Relaxed structures from a DFT study of atomic Cl adsorbed on Si-terminated PtSi(011) (axes b < a < c) precovered with 6.3 Cl per nm²

They can include metastable forms and reference structures, such as a clean host or a free molecule. Learned potentials proposed many of the starting structures, and made any amorphous part.

A slab (Cl11Pt48Si48), relaxed in rev-vdW-DF2 with the first 48 atoms held:
107
Lattice="13.2958 0 0 -5.9615 11.8844 0 0 0 22.5" pbc="T T F"
Si 6.135 1.099 6
Si 12.101 1.52 6
Si 1.321 4.07 6
Si 7.286 4.491 6
Si -3.494 7.041 6
Si 2.472 7.462 6
Si 4.988 10.012 6
Si -2.342 10.433 6
Pt 3.877 0.831 6.859
Pt 8.06 2.352 6.859
Pt -0.938 3.802 6.859
Pt 3.245 5.323 6.859
Pt 7.544 6.773 6.859
Pt -1.569 8.294 6.859
Pt 2.729 9.744 6.859
Pt 6.912 11.265 6.859
Pt 10.164 0.376 7.21
Pt 1.167 1.826 7.21
Pt 5.35 3.347 7.21
Pt 9.648 4.797 7.21
Pt 0.535 6.318 7.21
Pt 4.834 7.768 7.21
Pt -4.279 9.289 7.21
Pt 0.019 10.739 7.21
Si 7.906 0.108 8.069
Si 10.422 2.658 8.069
Si 3.091 3.079 8.069
Si 5.607 5.629 8.069
Si -1.723 6.051 8.069
Si 0.793 8.601 8.069
Si 6.758 9.022 8.069
Si -4.021 11.572 8.069
Si 4.608 0.151 9.099
Si 7.124 2.701 9.099
Si -0.206 3.122 9.099
Si 2.31 5.672 9.099
Si 8.275 6.093 9.099
Si -2.505 8.643 9.099
Si 3.461 9.065 9.099
Si 5.977 11.615 9.099
Pt 0.567 0.984 9.958
Pt 4.866 2.433 9.958
Pt 9.049 3.955 9.958
Pt 0.051 5.405 9.958
Pt 4.234 6.926 9.958
Pt 8.533 8.376 9.958
Pt -0.58 9.897 9.958
Pt 3.719 11.347 9.958
Pt 6.954 0.466 10.258
Pt 11.18 1.98 10.326
Pt 2.138 3.445 10.274
Pt 6.355 4.938 10.267
Pt -2.681 6.414 10.255
Pt 1.539 7.915 10.327
Pt 5.799 9.371 10.295
Pt -3.264 10.867 10.272
Si 2.858 1.297 11.079
Si 8.93 1.642 11.103
Si -1.925 4.282 11.134
Si 4.102 4.653 11.117
Si 6.519 7.229 11.102
Si -0.71 7.586 11.102
Si 1.738 10.217 11.125
Si 7.787 10.569 11.081
Si 5.522 1.562 12.241
Si 7.974 4.164 12.239
Si 0.748 4.608 12.232
Si 3.191 7.187 12.24
Si 4.4 10.55 12.224
Si -0.452 1.251 12.291
Si 9.199 7.571 12.268
Si -1.666 10.11 12.281
Pt 5.635 3.839 12.888
Pt 9.951 5.294 12.876
Pt 0.33 11.222 12.881
Pt -3.979 9.887 13.049
Pt 10.522 0.952 13.135
Pt 1.545 2.423 13.054
Pt 0.882 6.876 13.138
Pt 5.165 8.328 13.112
Pt 3.541 0.421 13.173
Pt 7.864 1.927 13.168
Pt 7.249 6.411 13.168
Pt -1.773 7.871 13.166
Pt 6.678 10.845 13.165
Pt -1.18 3.459 13.276
Pt 3.054 4.946 13.267
Pt 2.486 9.415 13.274
Si 1.288 0.185 14.115
Si 3.797 2.745 14.094
Si 9.83 3.153 14.1
Si 7.433 8.684 14.108
Si 0.203 9.082 14.11
Si -0.495 5.445 14.513
Si 4.557 6.434 14.492
Si 3.164 11.421 14.499
Cl 7.546 0.616 15.529
Cl 6.239 5.503 15.525
Cl -2.073 6.541 15.527
Cl 0.865 0.421 16.119
Cl 4.215 2.438 16.097
Cl 9.417 3.479 16.102
Cl 7.819 8.529 16.133
Cl -0.186 9.397 16.115
Cl 0.527 4.733 16.176
Cl 3.498 7.074 16.163
Cl 4.252 10.784 16.153

A slab (Cl11Pt48Si48), relaxed in rev-vdW-DF2 with the first 48 atoms held:
107
Lattice="13.2958 0 0 -5.9615 11.8844 0 0 0 22.5" pbc="T T F"
Si 6.135 1.099 6
Si 12.101 1.52 6
Si 1.321 4.07 6
Si 7.286 4.491 6
Si -3.494 7.041 6
Si 2.472 7.462 6
Si 4.988 10.012 6
Si -2.342 10.433 6
Pt 3.877 0.831 6.859
Pt 8.06 2.352 6.859
Pt -0.938 3.802 6.859
Pt 3.245 5.323 6.859
Pt 7.544 6.773 6.859
Pt -1.569 8.294 6.859
Pt 2.729 9.744 6.859
Pt 6.912 11.265 6.859
Pt 10.164 0.376 7.21
Pt 1.167 1.826 7.21
Pt 5.35 3.347 7.21
Pt 9.648 4.797 7.21
Pt 0.535 6.318 7.21
Pt 4.834 7.768 7.21
Pt -4.279 9.289 7.21
Pt 0.019 10.739 7.21
Si 7.906 0.108 8.069
Si 10.422 2.658 8.069
Si 3.091 3.079 8.069
Si 5.607 5.629 8.069
Si -1.723 6.051 8.069
Si 0.793 8.601 8.069
Si 6.758 9.022 8.069
Si -4.021 11.572 8.069
Si 4.608 0.151 9.099
Si 7.124 2.701 9.099
Si -0.206 3.122 9.099
Si 2.31 5.672 9.099
Si 8.275 6.093 9.099
Si -2.505 8.643 9.099
Si 3.461 9.065 9.099
Si 5.977 11.615 9.099
Pt 0.567 0.984 9.958
Pt 4.866 2.433 9.958
Pt 9.049 3.955 9.958
Pt 0.051 5.405 9.958
Pt 4.234 6.926 9.958
Pt 8.533 8.376 9.958
Pt -0.58 9.897 9.958
Pt 3.719 11.347 9.958
Pt 6.954 0.466 10.258
Pt 11.181 1.98 10.326
Pt 2.138 3.445 10.274
Pt 6.355 4.939 10.267
Pt -2.681 6.414 10.255
Pt 1.539 7.915 10.327
Pt 5.799 9.371 10.295
Pt -3.264 10.868 10.272
Si 2.858 1.297 11.08
Si 8.93 1.642 11.104
Si -1.925 4.282 11.134
Si 4.102 4.653 11.117
Si 6.519 7.23 11.102
Si -0.709 7.586 11.102
Si 1.738 10.217 11.125
Si 7.787 10.569 11.081
Si 5.522 1.562 12.241
Si 7.974 4.165 12.239
Si 0.748 4.608 12.233
Si 3.192 7.188 12.241
Si 4.4 10.551 12.224
Si -0.452 1.251 12.291
Si 9.199 7.571 12.268
Si -1.666 10.11 12.282
Pt 5.635 3.839 12.889
Pt 9.951 5.295 12.877
Pt 0.33 11.223 12.882
Pt -3.979 9.887 13.05
Pt 10.522 0.952 13.135
Pt 1.545 2.423 13.054
Pt 0.882 6.876 13.138
Pt 5.165 8.328 13.113
Pt 3.541 0.422 13.173
Pt 7.864 1.928 13.168
Pt 7.249 6.411 13.168
Pt -1.773 7.872 13.166
Pt 6.678 10.845 13.165
Pt -1.18 3.459 13.276
Pt 3.054 4.947 13.268
Pt 2.486 9.415 13.274
Si 1.288 0.186 14.115
Si 3.797 2.745 14.095
Si 9.83 3.153 14.101
Si 7.433 8.685 14.109
Si 0.204 9.082 14.111
Si -0.495 5.445 14.514
Si 4.558 6.434 14.492
Si 3.164 11.421 14.5
Cl 7.546 0.616 15.53
Cl 6.24 5.503 15.526
Cl -2.073 6.542 15.527
Cl 0.865 0.421 16.119
Cl 4.214 2.439 16.098
Cl 9.417 3.479 16.103
Cl 7.818 8.53 16.134
Cl -0.186 9.397 16.116
Cl 0.527 4.734 16.177
Cl 3.499 7.074 16.164
Cl 4.253 10.785 16.154

A slab (Cl11Pt48Si48), relaxed in rev-vdW-DF2 with the first 48 atoms held:
107
Lattice="13.2958 0 0 -5.9615 11.8844 0 0 0 22.5" pbc="T T F"
Si 6.135 1.099 6
Si 12.101 1.52 6
Si 1.321 4.07 6
Si 7.286 4.491 6
Si -3.494 7.041 6
Si 2.472 7.462 6
Si 4.988 10.012 6
Si -2.342 10.433 6
Pt 3.877 0.831 6.859
Pt 8.06 2.352 6.859
Pt -0.938 3.802 6.859
Pt 3.245 5.323 6.859
Pt 7.544 6.773 6.859
Pt -1.569 8.294 6.859
Pt 2.729 9.744 6.859
Pt 6.912 11.265 6.859
Pt 10.164 0.376 7.21
Pt 1.167 1.826 7.21
Pt 5.35 3.347 7.21
Pt 9.648 4.797 7.21
Pt 0.535 6.318 7.21
Pt 4.834 7.768 7.21
Pt -4.279 9.289 7.21
Pt 0.019 10.739 7.21
Si 7.906 0.108 8.069
Si 10.422 2.658 8.069
Si 3.091 3.079 8.069
Si 5.607 5.629 8.069
Si -1.723 6.051 8.069
Si 0.793 8.601 8.069
Si 6.758 9.022 8.069
Si -4.021 11.572 8.069
Si 4.608 0.151 9.099
Si 7.124 2.701 9.099
Si -0.206 3.122 9.099
Si 2.31 5.672 9.099
Si 8.275 6.093 9.099
Si -2.505 8.643 9.099
Si 3.461 9.065 9.099
Si 5.977 11.615 9.099
Pt 0.567 0.984 9.958
Pt 4.866 2.433 9.958
Pt 9.049 3.955 9.958
Pt 0.051 5.405 9.958
Pt 4.234 6.926 9.958
Pt 8.533 8.376 9.958
Pt -0.58 9.897 9.958
Pt 3.719 11.347 9.958
Pt 6.967 0.481 10.34
Pt 11.166 1.973 10.298
Pt 2.122 3.447 10.281
Pt 6.359 4.919 10.262
Pt -2.667 6.425 10.335
Pt 1.556 7.932 10.274
Pt 5.796 9.366 10.271
Pt -3.279 10.869 10.268
Si 2.868 1.302 11.073
Si -1.96 4.265 11.119
Si 4.121 4.621 11.083
Si 6.534 7.227 11.068
Si -0.694 7.628 11.134
Si 7.778 10.57 11.07
Si 8.93 1.665 11.183
Si 1.725 10.206 11.169
Si 8.042 4.228 12.219
Si -1.679 10.118 12.18
Si 4.422 10.459 12.183
Si -0.453 1.226 12.259
Si 5.585 1.604 12.274
Si 0.751 4.552 12.273
Si 3.211 7.152 12.273
Si 9.204 7.579 12.291
Pt 10.473 0.829 12.937
Pt 0.867 6.833 12.875
Pt 5.706 3.914 13.047
Pt 0.284 11.177 12.973
Pt 1.561 2.367 13.069
Pt 10.024 5.402 13.131
Pt 5.207 8.3 13.057
Pt -3.963 9.878 13.059
Pt 3.586 0.429 13.161
Pt -1.179 3.459 13.18
Pt 3.043 4.844 13.185
Pt 7.241 6.375 13.166
Pt 6.696 10.81 13.167
Pt 7.943 2.097 13.323
Pt -1.777 7.927 13.279
Pt 2.525 9.466 13.295
Si 1.302 0.161 14.111
Si 3.836 2.702 14.114
Si -0.999 5.772 14.118
Si 4.966 6.081 14.115
Si 7.46 8.661 14.122
Si -0.329 9.439 14.505
Si 3.231 11.456 14.479
Si 9.362 3.627 14.561
Cl 7.644 0.633 15.573
Cl 10.98 2.645 15.589
Cl 1.376 8.598 15.572
Cl 0.906 0.353 16.131
Cl 4.224 2.411 16.124
Cl -0.532 5.568 16.123
Cl 4.59 6.283 16.137
Cl 7.813 8.402 16.138
Cl -1.404 10.147 16.141
Cl 4.355 10.799 16.105
Cl 8.268 4.316 16.19

A slab (Cl11Pt48Si48), relaxed in rev-vdW-DF2 with the first 48 atoms held:
107
Lattice="13.2958 0 0 -5.9615 11.8844 0 0 0 22.5" pbc="T T F"
Si 6.135 1.099 6
Si 12.101 1.52 6
Si 1.321 4.07 6
Si 7.286 4.491 6
Si -3.494 7.041 6
Si 2.472 7.462 6
Si 4.988 10.012 6
Si -2.342 10.433 6
Pt 3.877 0.831 6.859
Pt 8.06 2.352 6.859
Pt -0.938 3.802 6.859
Pt 3.245 5.323 6.859
Pt 7.544 6.773 6.859
Pt -1.569 8.294 6.859
Pt 2.729 9.744 6.859
Pt 6.912 11.265 6.859
Pt 10.164 0.376 7.21
Pt 1.167 1.826 7.21
Pt 5.35 3.347 7.21
Pt 9.648 4.797 7.21
Pt 0.535 6.318 7.21
Pt 4.834 7.768 7.21
Pt -4.279 9.289 7.21
Pt 0.019 10.739 7.21
Si 7.906 0.108 8.069
Si 10.422 2.658 8.069
Si 3.091 3.079 8.069
Si 5.607 5.629 8.069
Si -1.723 6.051 8.069
Si 0.793 8.601 8.069
Si 6.758 9.022 8.069
Si -4.021 11.572 8.069
Si 4.608 0.151 9.099
Si 7.124 2.701 9.099
Si -0.206 3.122 9.099
Si 2.31 5.672 9.099
Si 8.275 6.093 9.099
Si -2.505 8.643 9.099
Si 3.461 9.065 9.099
Si 5.977 11.615 9.099
Pt 0.567 0.984 9.958
Pt 4.866 2.433 9.958
Pt 9.049 3.955 9.958
Pt 0.051 5.405 9.958
Pt 4.234 6.926 9.958
Pt 8.533 8.376 9.958
Pt -0.58 9.897 9.958
Pt 3.719 11.347 9.958
Pt 6.947 0.472 10.258
Pt 11.161 1.948 10.286
Pt 2.136 3.437 10.299
Pt 6.369 4.927 10.268
Pt -2.689 6.404 10.252
Pt 1.534 7.925 10.288
Pt 5.813 9.383 10.269
Pt -3.267 10.88 10.267
Si 2.852 1.289 11.102
Si 8.92 1.642 11.096
Si -1.945 4.261 11.063
Si 4.129 4.625 11.088
Si 6.536 7.232 11.094
Si 1.737 10.216 11.124
Si 7.787 10.578 11.117
Si -0.724 7.606 11.15
Si -0.447 1.222 12.222
Si 4.416 10.54 12.22
Si 5.539 1.63 12.263
Si 8.019 4.194 12.302
Si 0.759 4.612 12.258
Si 3.233 7.181 12.282
Si 9.209 7.495 12.269
Si -1.634 10.093 12.255
Pt -3.983 9.775 12.891
Pt 0.337 11.237 12.891
Pt 10.079 5.313 12.982
Pt 5.225 8.36 13.03
Pt 10.513 0.919 13.106
Pt 1.526 2.384 13.118
Pt -1.19 3.39 13.147
Pt 5.68 3.943 13.051
Pt 0.929 6.932 13.066
Pt 3.597 0.461 13.164
Pt 7.863 1.939 13.162
Pt 3.031 4.889 13.178
Pt 7.239 6.361 13.193
Pt 6.723 10.886 13.246
Pt -1.753 7.851 13.316
Pt 2.497 9.394 13.255
Si 3.79 2.738 14.114
Si 9.836 3.105 14.092
Si -0.898 5.653 14.106
Si 4.975 6.126 14.118
Si 7.443 8.696 14.121
Si 0.245 9.112 14.151
Si 0.91 0.481 14.477
Si 3.175 11.384 14.499
Cl 7.574 0.627 15.513
Cl -3.389 11.423 15.519
Cl -2.714 7.583 15.557
Cl -0.375 5.198 16.044
Cl -0.157 1.157 16.13
Cl 4.201 2.555 16.13
Cl 9.554 3.419 16.109
Cl 4.524 6.354 16.116
Cl 7.5 8.619 16.177
Cl 0.052 9.431 16.177
Cl 4.198 10.68 16.161

A slab (Cl11Pt48Si48), relaxed in rev-vdW-DF2 with the first 48 atoms held:
107
Lattice="13.2958 0 0 -5.9615 11.8844 0 0 0 22.5" pbc="T T F"
Si 6.135 1.099 6
Si 12.101 1.52 6
Si 1.321 4.07 6
Si 7.286 4.491 6
Si -3.494 7.041 6
Si 2.472 7.462 6
Si 4.988 10.012 6
Si -2.342 10.433 6
Pt 3.877 0.831 6.859
Pt 8.06 2.352 6.859
Pt -0.938 3.802 6.859
Pt 3.245 5.323 6.859
Pt 7.544 6.773 6.859
Pt -1.569 8.294 6.859
Pt 2.729 9.744 6.859
Pt 6.912 11.265 6.859
Pt 10.164 0.376 7.21
Pt 1.167 1.826 7.21
Pt 5.35 3.347 7.21
Pt 9.648 4.797 7.21
Pt 0.535 6.318 7.21
Pt 4.834 7.768 7.21
Pt -4.279 9.289 7.21
Pt 0.019 10.739 7.21
Si 7.906 0.108 8.069
Si 10.422 2.658 8.069
Si 3.091 3.079 8.069
Si 5.607 5.629 8.069
Si -1.723 6.051 8.069
Si 0.793 8.601 8.069
Si 6.758 9.022 8.069
Si -4.021 11.572 8.069
Si 4.608 0.151 9.099
Si 7.124 2.701 9.099
Si -0.206 3.122 9.099
Si 2.31 5.672 9.099
Si 8.275 6.093 9.099
Si -2.505 8.643 9.099
Si 3.461 9.065 9.099
Si 5.977 11.615 9.099
Pt 0.567 0.984 9.958
Pt 4.866 2.433 9.958
Pt 9.049 3.955 9.958
Pt 0.051 5.405 9.958
Pt 4.234 6.926 9.958
Pt 8.533 8.376 9.958
Pt -0.58 9.897 9.958
Pt 3.719 11.347 9.958
Pt 5.786 9.372 10.244
Pt 6.944 0.475 10.256
Pt 11.171 1.984 10.335
Pt 2.142 3.416 10.264
Pt 6.368 4.924 10.277
Pt -2.676 6.415 10.257
Pt 1.544 7.926 10.322
Pt -3.271 10.865 10.26
Si 8.919 1.644 11.105
Si -1.939 4.286 11.137
Si 4.116 4.624 11.068
Si 6.524 7.237 11.073
Si -0.71 7.59 11.126
Si 1.718 10.23 11.136
Si 7.765 10.579 11.052
Si 2.883 1.273 11.151
Si 0.712 4.611 12.211
Si 4.383 10.567 12.216
Si -0.487 1.271 12.271
Si 5.511 1.636 12.283
Si 7.958 4.176 12.275
Si 3.206 7.186 12.279
Si 9.191 7.561 12.263
Si -1.674 10.127 12.26
Pt 9.936 5.308 12.889
Pt 0.314 11.239 12.885
Pt 1.513 2.432 13.042
Pt 5.201 8.358 13.023
Pt -4.016 9.899 12.986
Pt 5.644 3.952 13.06
Pt 3 4.904 13.143
Pt 0.881 6.895 13.107
Pt 6.658 10.851 13.142
Pt 10.498 0.959 13.151
Pt 7.843 1.944 13.164
Pt 7.21 6.377 13.176
Pt -1.78 7.913 13.198
Pt 3.553 0.472 13.325
Pt -1.204 3.481 13.289
Pt 2.491 9.399 13.255
Si 1.2 0.241 14.102
Si 9.816 3.159 14.122
Si 4.943 6.137 14.105
Si 7.438 8.674 14.078
Si 0.231 9.075 14.134
Si 3.763 2.788 14.162
Si -0.49 5.475 14.504
Si 3.173 11.389 14.507
Cl 7.549 0.567 15.526
Cl -2.068 6.581 15.521
Cl -2.13 11.338 15.537
Cl 0.626 0.468 16.064
Cl 9.396 3.481 16.119
Cl 4.518 6.417 16.102
Cl 7.816 8.457 16.094
Cl 4.241 10.693 16.147
Cl 4.04 2.8 16.197
Cl 0.577 4.811 16.157
Cl 0.225 9.112 16.197

A slab (Cl10Pt48Si48), relaxed in rev-vdW-DF2 with the first 48 atoms held:
106
Lattice="13.2958 0 0 -5.9615 11.8844 0 0 0 22.5" pbc="T T F"
Si 6.135 1.099 6
Si 12.101 1.52 6
Si 1.321 4.07 6
Si 7.286 4.491 6
Si -3.494 7.041 6
Si 2.472 7.462 6
Si 4.988 10.012 6
Si -2.342 10.433 6
Pt 3.877 0.831 6.859
Pt 8.06 2.352 6.859
Pt -0.938 3.802 6.859
Pt 3.245 5.323 6.859
Pt 7.544 6.773 6.859
Pt -1.569 8.294 6.859
Pt 2.729 9.744 6.859
Pt 6.912 11.265 6.859
Pt 10.164 0.376 7.21
Pt 1.167 1.826 7.21
Pt 5.35 3.347 7.21
Pt 9.648 4.797 7.21
Pt 0.535 6.318 7.21
Pt 4.834 7.768 7.21
Pt -4.279 9.289 7.21
Pt 0.019 10.739 7.21
Si 7.906 0.108 8.069
Si 10.422 2.658 8.069
Si 3.091 3.079 8.069
Si 5.607 5.629 8.069
Si -1.723 6.051 8.069
Si 0.793 8.601 8.069
Si 6.758 9.022 8.069
Si -4.021 11.572 8.069
Si 4.608 0.151 9.099
Si 7.124 2.701 9.099
Si -0.206 3.122 9.099
Si 2.31 5.672 9.099
Si 8.275 6.093 9.099
Si -2.505 8.643 9.099
Si 3.461 9.065 9.099
Si 5.977 11.615 9.099
Pt 0.567 0.984 9.958
Pt 4.866 2.433 9.958
Pt 9.049 3.955 9.958
Pt 0.051 5.405 9.958
Pt 4.234 6.926 9.958
Pt 8.533 8.376 9.958
Pt -0.58 9.897 9.958
Pt 3.719 11.347 9.958
Pt 6.954 0.468 10.257
Pt 11.18 1.985 10.323
Pt 2.14 3.447 10.279
Pt 6.357 4.94 10.267
Pt -2.681 6.414 10.256
Pt 1.534 7.914 10.322
Pt 5.801 9.369 10.289
Pt -3.261 10.87 10.276
Si 2.859 1.298 11.082
Si 8.928 1.647 11.104
Si -1.925 4.286 11.139
Si 4.103 4.658 11.117
Si 6.516 7.23 11.126
Si -0.714 7.588 11.101
Si 1.735 10.217 11.12
Si 7.797 10.55 11.093
Si 5.527 1.569 12.241
Si 7.97 4.174 12.24
Si 0.748 4.612 12.232
Si 3.178 7.193 12.231
Si 4.389 10.568 12.226
Si -0.458 1.269 12.289
Si 9.185 7.588 12.264
Si -1.67 10.121 12.286
Pt 5.636 3.847 12.888
Pt 9.942 5.306 12.877
Pt 0.332 11.228 12.882
Pt 10.523 0.967 13.135
Pt 1.546 2.427 13.061
Pt 0.873 6.88 13.136
Pt 5.153 8.338 13.095
Pt -3.972 9.901 13.103
Pt 3.548 0.433 13.181
Pt 7.865 1.931 13.173
Pt 7.254 6.414 13.195
Pt -1.784 7.882 13.16
Pt 6.67 10.851 13.158
Pt -1.182 3.471 13.282
Pt 3.056 4.955 13.269
Pt 2.479 9.419 13.27
Si 1.288 0.199 14.111
Si 3.8 2.759 14.103
Si 9.83 3.168 14.103
Si 7.437 8.689 14.114
Si 0.196 9.085 14.107
Si -0.484 5.445 14.524
Si 4.546 6.45 14.497
Si 3.123 11.449 14.484
Cl 7.522 0.645 15.545
Cl -2.061 6.547 15.531
Cl 6.227 5.58 15.585
Cl 0.856 0.382 16.121
Cl 4.218 2.456 16.107
Cl 9.418 3.495 16.106
Cl 3.466 7.123 16.145
Cl -0.18 9.401 16.116
Cl 4.23 10.816 16.134
Cl 0.543 4.743 16.189
